Formula; Space group; Functional; Result
monoclinic Na₂Se₃Sn₂; C2/c, monoclinic; rev-vdW-DF2; volume 28 Å³/atom
monoclinic Co₂Mo₅N₈; P2/c, monoclinic; r²SCAN; "density 7.74 g/cm³; energy above competing phases 12 meV/atom; cohesive energy 5.50 eV/atom; states at Fermi level 0.03 per eV per atom"